DFT results

When AgAu₃Pd₂(010) [C2/m] (film 12.8 angstroms in thickness) is calculated with DFT (PBEsol), the work function is 4.94 eV. When a neutral S-site vacancy (site 4 of 5) in Zn₆S₅Se [P3m1] (36-site supercell) is calculated with HSE06@PBE, the calculated widest gap near the Fermi level is 2.416 eV and the calculated gap between filled and empty levels is 2.416 eV. We ran AM05 on CaBa₂B₂O₆(100) [C2/m] (film 12.6 angstroms in thickness) and found that its ionization energy is 3.52 eV. We ran revTPSS on a sheet of α-SnSe [Pnma] (4 layers) and found that its calculated smallest direct gap is 0.916 eV. In the lab, bulk SnSe (orthorhombic, Pnma) shows a smallest direct gap of 1.2 eV (300 K). When a sheet of 3R-MoTe2 [R3m] (1 layer) is calculated with rev-vdW-DF2, the energy of formation is -0.14 eV/atom. When Sb incorporated on the Si sublattice (site 5 of 5) in ordered Ge₀.₅Si₂.₅N₄ [Pm] (doped with 20% antimony) is calculated with DFT (PBE) (remark: doubtful: the moment doesn't fit the electron count, so bands are partly filled on this k-mesh), the net spin moment of the cell is 0.777 μB and the largest spin moment on one atom is 0.198 μB. We ran MACE-MPA-0+D3(BJ) (machine-learned potential) on ordered InAl₀.₅Ga₀.₅O₃ [R3] and found that its elastic constant C44 is 50.89 GPa, its highest zone-centre vibration of the computed cell is 653.7 cm⁻¹, its energy of mixing from InAlO3 and InGaO3 in the R3 structure is 11.33 meV/atom, its Poisson's ratio (Hill average) is 0.293, its longitudinal speed of sound in a polycrystal is 6.425 km/s and its transverse speed of sound in a polycrystal is 3.474 km/s. When a neutral P-site vacancy (site 3 of 3) in Ga₂InP₃ [P2₁] (pure-element reservoirs, 24-atom supercell) is calculated with PET-OMat-S (machine-learned potential), the defect formation energy is 3.04 eV. When GaIn₂As₃ [Cc] is calculated with HSEsol, the calculated band gap is 0.60 eV. When Li4ClF3 [Pm-3m] is calculated with DFT (PBEsol), the highest zone-centre vibration of the computed cell is 621.7 cm⁻¹. When Pb incorporated on the In sublattice (site 1 of 2) in GaIn₂Sb₃ [P3m1] (1/8 substitution) is calculated with DFT (PBEsol), the density of states within about 0.4 eV of the Fermi level is 0.134 states/eV per atom. When ZnHg8S3Te6 [P31m] is calculated with r2SCAN0, the calculated band gap is 0.74 eV.